First-principles data

an O vacancy in amorphous InGaZnO4, mean over O sites bonded to 1 In + 1 Ga + 1 Zn by DFT (r2SCAN) (remark: a learned potential made the glass; not checked against measurements) -> energy offset from the mean O site, q = +2 0.02 eV
interstitial H in amorphous In-Ga-Zn oxide (In:Ga:Zn = 4:2:3), mean over O sites bonded to 1 In + 2 Zn by DFT (r2SCAN) (remark: a learned potential made the glass; not checked against measurements) -> energy offset from the mean O site, q = +1 -0.50 eV